Calculated properties

the Boltzmann equation for a metal (r2SCAN, scaled by Ziman's formula, with PBEsol's spin-orbit correction) run on tetragonal ZrSiTe (P4/nmm, no. 129), spin-orbit: if heavy finished: electrical resistivity due to phonon scattering at 77 K in the Ziman approximation, using r2SCAN with any correction for spin-orbit interaction = 2.75 μΩ-cm
r2SCAN+rVV10 run on orthorhombic Sn2Zn3P4Te (Cmc21, no. 36) finished: V/N = 23.4 Å³/atom
DFT-HSE06 run on monoclinic LiCs2AsO3 (P21/m, no. 11) finished: V/N = 22.6 Å³/atom
a photodiode's simulation (drift-diffusion, with HSE06's gap and AMSET on r2SCAN's bands) run on orthorhombic HgGe2O5 (Pbam, no. 55), wavelength: 355, thickness: 2000, diameter: 80, bias: 5, gap: HSE06, bands: semilocal finished: photodiode 3 dB bandwidth = 5.60 GHz, QE at 355 nm = 100 %, bandwidth-efficiency product = 5.58 GHz, photocurrent density at saturation = 497.7 A/cm²
r2SCAN+D4 run on GeSiAs2 (P3m1), temperature: 300 finished: lattice thermal conductivity along the c axis at 300 K (BTE, r2SCAN) = 2.73 W/m-K
DFT-r2SCAN run on cubic Sc3S4 (Pm-3m, no. 221), spin-orbit: if heavy finished: 300 K resistivity of 8-nm-wide square nanowires from r2SCAN, corrected for spin-orbit interaction where applicable = 36.7 μΩ-cm
DFT-HSE06 run on monoclinic ordered Na0.5Li0.5MoO2 (C2/m, no. 12) finished: formation enthalpy = -1.83 eV per atom
r2SCAN, from the Fermi surface run on cubic HfScBa2O6 (Fm-3m, no. 225) finished: mean plasma frequency = 1.97 eV
DFT-r2SCAN run on monoclinic Ir2Sc6O (P21/c, no. 14) finished: shear modulus G = 35 GPa, modulus of elasticity = 94 GPa
r2SCAN+U run on triclinic V2Ti5O13 (P-1, no. 2) finished: V/N = 10.5 Å³/atom
G0W0@r2SCAN (with r2SCAN's spin-orbit coupling added) run on trigonal Ag2CaTe2 (P-3m1, no. 164) finished: calculated minimum direct band gap (G0W0+SOC) = 1.79 eV, calculated Eg,dir − Eg (G0W0+SOC) = 0.00 eV
DFT-r2SCAN run on monoclinic BeWO9P2 (P2/c, no. 13) finished: V/N = 11.6 Å³/atom
DFT-PBEsol run on Nb2GeSi2As (P4mm) finished: compression modulus = 166 GPa
DFT-r2SCAN run on rock-salt LuSe (Fm-3m, no. 225) finished: compression modulus = 93 GPa
DFT-r2SCAN run on orthorhombic Na2GeS3 (Cmc21, no. 36) finished: V/N = 24.9 Å³/atom
PBEsol, with HSE06's band energies run on β-GaSe (P63/mmc, no. 194), carriers: holes finished: relative contribution of acoustic modes to the resistivity of holes, to the nearest 5% = 10 %, HSE06 valence-band density-of-states mass = 0.67 mₑ
r2SCAN+rVV10 run on cubic K2CsSb finished: net spin moment = 0.00 Bohr magnetons per atom
r2SCAN+rVV10 run on CsRbTlAsTe3 (P213), (111) surface finished: γ_surf = 0.33 J m⁻²
r2SCAN+U, quasi-harmonic to first order run on FeAlTiO5 (Cmc21) finished: r2SCAN+U mean linear CTE at 300 K = 5.5 ×10⁻⁶ K⁻¹, mean linear thermal expansion coefficient from 300 to 1000 K calculated with r2SCAN+U = 7.1 ×10⁻⁶ K⁻¹, thermodynamic Grüneisen parameter at 300 K from r2SCAN with a Hubbard U correction = 1.18, isochoric thermal pressure coefficient γV at 300 K from r2SCAN with a Hubbard U correction = 3.24 MPa/K
r2SCAN+DMFT at 600 K with no U on the anions, paramagnetic, from the conductivity under 0.5 eV run on Y2GaRuO6 (P21/c), double counting: following, bands: r2scan, kelvin: 600, wavelength: 633 (remark: as a metal, which may be false) finished: plasma energy ħω_p from σ1(ω) below 0.5 eV in dynamical mean-field theory = 0.37 eV
DFT-r2SCAN run on Be2InGa3Sn2As8 (P-4), (111) surface (remark: may be polar) finished: γ_surf = 0.88 J m⁻²
r2SCAN+rVV10 run on rhombohedral HgSbAs (R3m, no. 160) finished: compression modulus = 19 GPa
r2SCANh run on trigonal TaTiYO6 (P-3, no. 147) finished: calculated band gap Eg = 4.84 eV
DFT-r2SCAN run on cubic VO (Pm-3m, no. 221) finished: calculated density = 5.62 g cm⁻³, atomization energy per atom = 5.95 eV per atom, N(EF) = 0.488 per eV per atom; vs measured: VO (Fm-3m): density 5.758 g/cm³, cohesive energy 1195 kJ/mol (heats of formation)